iron aluminum fluoride FeAlF6 in R-3, neutral Al monovacancy (VAl), 32-atom supercell by HSE06 -> computed maximum bandgap in the neighbourhood of the Fermi energy 3.561 eV, computed energy gap between occupied and unoccupied states 3.561 eV, total magnetic moment per cell 17 Bohr magnetons, highest spin moment of any atom 4.308 Bohr magnetons
Ca-Ti-Ir compound CaTi2Ir3 in P4/mmm, neutral Ca monovacancy (VCa), 54-site supercell, all Δμ = 0 relative to the elemental phases by r2SCAN (remark: doubtful) -> E_form 2.10 eV
Ni-Au-Sn compound NiAu2Sn4 in C2/m by PBEsol -> lowest optical-branch frequency at the BZ center (negative for an imaginary mode) 43.17 1/cm
Mo-Cr compound MoCr2 in P63/mmc, neutral C in an interstitial position (C_{i}), 36-atom supercell by LDA -> density of states within about 0.4 eV of the Fermi energy 1.212 states/eV per atom
TiWRu3Co3 in P-4m2, neutral Ru-on-Ti antisite, 32-atom cell, from the pure elements by r2SCAN -> E_form 1.78 eV
ScFe4Si2 in P42/mnm, (001) surface, 3.7 Å film by HISS -> highest spin moment of any atom 3.113 Bohr magnetons
PtS in P42/m, Ge substituting for S, 1 in 16 by r2SCAN -> a 6.449 angstrom, c 6.678 angstrom, mean dopant-site bond length (CN = 4) 2.441 angstrom, lattice volume change on a per-atom basis 0.867 %
magnesium nickel oxide Mg2Ni3O8 in C2/m, O-site N (NO) (next to 1 Mg and 2 Ni), 1/16 substitution by PBEsol+DMFT -> largest local d moment surviving at long times in the paramagnet 0.358 Bohr magnetons, max. instantaneous d moment 1.226 Bohr magnetons
Sc-Nb-Pt-Sn compound ScNbPt2Sn2 in Pmn21 by OFR2 (remark: doubtful: it includes the strain energy of another functional's geometry) -> E_form -0.90 eV atom⁻¹
D019 Ni3In, In-site Nb (NbIn), 1/6 substitution by HSE06 (remark: doubtful) -> substitution energy -0.09 eV
Al6C3N2 in R-3m, Al-site In (InAl) (next to 1 N), 16.7% In-doped by HSE06 -> computed maximum bandgap in the neighbourhood of the Fermi energy 0.654 eV, computed energy gap between occupied and unoccupied states 0.654 eV
niobium arsenide NbAs2 in C2/m, Nb-site W (WNb), 1/16 substitution by r2SCAN+rVV10 -> computed energy gap between occupied and unoccupied states 0.000 eV